| Crystal | Space group | Case | Method | Computed band gap [eV] | lab value |
|---|---|---|---|---|---|
| TiNbCrN3 | P-3m1, trigonal | P-3m1 ordering, 0% unlike pairs | r2SCAN | 0.0 | - |
| caesium bismuthide (Cs3Bi) | Fm-3m, cubic | at 2 GPa | GW (G0W0 from PBE) | 1.5 | Cs3Bi (phase not stated) at ambient pressure: band gap 0.5 eV |